First-principles data

ScGe [Immm] by DFT (r2SCAN) → resistivity × MFP, worst axis 38.9 ×10⁻¹⁶ Ω m²
Rb2Hg3Br8 [C2/m, No. 12] by r²SCAN+rVV10 → number of electrons in occupied 4p states per Rb atom 6.0, normalized first moment of the occupied Rb 4p projected density of states about the VBM -9.22 eV, number of electrons in occupied 5d states per Hg atom 9.9, normalized first moment of the occupied Hg 5d projected density of states about the VBM -5.48 eV, number of electrons in occupied 4p states per Br atom 5.6, normalized first moment of the occupied Br 4p projected density of states about the VBM -1.20 eV
CaIn4Ga2 [P4/nbm] by DFT (r2SCAN) → ε1 at 633 nm -3.8, optical dielectric constant (imaginary part, 633 nm) 38
half-Heusler ScPtSb [F-43m] by r²SCAN + spin-orbit coupling → r2SCAN band gap with spin-orbit coupling 0.59 eV
RbFeIrO6 [C2, No. 5] by r²SCAN+U → Js 0.16 T
Y6Ge2BiSe3 [C2/m, No. 12] by r²SCAN+rVV10 → average volume per atom 25.7 Å3/atom
Sr2PtCu [R3m, No. 160] by r²SCAN+rVV10 → interband ε2 at 0.5 eV 15, interband ε2 at 0.75 eV 32, interband ε2 at 1 eV 20, interband ε2 at 1.25 eV 13, interband ε2 at 1.5 eV 11, interband ε2 at 2 eV 5.9
SmMoO4 [C2/c] by r²SCAN+U → m*_DOS (electrons) 1.2 m0, NC (300 K) 3.4e+19 cm^-3, energy difference from the first conduction band to the next with the same spin 0.81 eV, effective mass of holes 13 m0, density of states effective mass of holes 13 m0, effective density of states in the valence band at 300 K 1.1e+21 cm^-3
LaBi2F11 [Ibam, No. 72] by DFT (r2SCAN) → La 5d projected DOS at the Fermi level (states/eV per La atom) 0.029, La 4f projected DOS at the Fermi level (states/eV per La atom) 0.009, Bi 6s projected DOS at the Fermi level (states/eV per Bi atom) 0.18, Bi 6p projected DOS at the Fermi level (states/eV per Bi atom) 0.014, F 2p projected DOS at the Fermi level (states/eV per F atom) 0.057
Sc2ZrGa2 [P4/mbm, No. 127] by DFT (r2SCAN) → interband ε2 at 3 eV 11, interband ε2 at 5 eV 8.5
NaAcOsO6 [P312, No. 149] by DFT (r2SCAN) → electric field gradient Vzz at Na 0.43 ×10²¹ V/m², η of the EFG at Na 0.00, magnitude of the Na quadrupole coupling constant 1.08 MHz, highest ν_NQR(Na) 0.541 MHz, electric field gradient Vzz at Ac -6.30 ×10²¹ V/m², η of the EFG at Ac 0.00
PdCuAuGa [Pmmm, No. 47] by DFT (r2SCAN) → mean Bader charge on palladium atoms -0.33 e, mean Bader charge on copper atoms 0.27 e, mean Bader charge on gold atoms -0.58 e, mean Bader charge on gallium atoms 0.64 e
La4V5Si4O22 [P-1, No. 2] by r²SCAN+U → m*_DOS (electrons) 2.6 m0, NC (300 K) 1e+20 cm^-3, energy difference from the first conduction band to the next with the same spin 0.21 eV, energy separation to the opposite-spin conduction band minimum 0.67 eV, effective mass of holes 2.4 m0, density of states effective mass of holes 4.0 m0
CaMg2Pd2 [I4/mmm, No. 139] by DFT (r2SCAN) → width of the photon-energy range with hyperbolic dispersion 0.00 eV, mean imaginary part of the interband dielectric function from 800 to 2500 nm 27
LaNi4Si [Cmmm] by DFT (r2SCAN) → interband ε2 at 3 eV 11, interband ε2 at 5 eV 7.2
Ti6SiAs2 [P-62m, No. 189] by DFT (r2SCAN) → ε1 at 633 nm -8.9, optical dielectric constant (imaginary part, 633 nm) 21
C42H24N4 [P-1, No. 2] by r²SCAN+rVV10 → mean Bader atomic volume of carbon 10.2 Å^3, mean Bader atomic volume of hydrogen 6.6 Å^3, mean Bader atomic volume of nitrogen 22.8 Å^3
CrIr4 [I4/m, No. 87] by DFT (r2SCAN) → second-order elastic constant C11 563 GPa, second-order elastic constant C12 176 GPa, second-order elastic constant C13 210 GPa, second-order elastic constant C33 512 GPa, second-order elastic constant C44 247 GPa, second-order elastic constant C66 216 GPa
Ca2Ag9In [R-3m, No. 166] by DFT (r2SCAN) → mean Bader charge on calcium atoms 1.38 e, mean Bader charge on silver atoms -0.32 e, mean Bader charge on indium atoms 0.14 e
Cs4Ag2AsP [Amm2, No. 38] by r²SCAN+rVV10 → E_hull 0.0 meV/atom, E_coh 2.47 eV/atom, density 5.11 g/cc
SrCa2Ga2Al2 [R-3m, No. 166] by DFT (r2SCAN) → electric field gradient Vzz at Sr -0.89 ×10²¹ V/m², η of the EFG at Sr 0.00, magnitude of the Sr quadrupole coupling constant 6.55 MHz, highest ν_NQR(Sr) 1.09 MHz, electric field gradient Vzz at Ca 2.31 ×10²¹ V/m², η of the EFG at Ca 0.00
Ti3Pd3GeSi2 [P-62m, No. 189] by DFT (r2SCAN) → ε1 at 633 nm 0.15, optical dielectric constant (imaginary part, 633 nm) 21
CaRh2O4 [Fd-3m, No. 227] by DFT (r2SCAN) → second-order elastic constant C11 187 GPa, second-order elastic constant C12 169 GPa, second-order elastic constant C44 62.9 GPa
TiTa2S6 [C2/m] by r²SCAN+rVV10 → free-carrier plasma energy without interband screening 3.97 eV, smallest eigenvalue of the unscreened plasma frequency tensor 1.34 eV, lowest bulk plasmon energy 21.31 eV, αs (opaque sample) 60 %, VLT (10 nm film) 52 %, width of the photon-energy range with hyperbolic dispersion 0.48 eV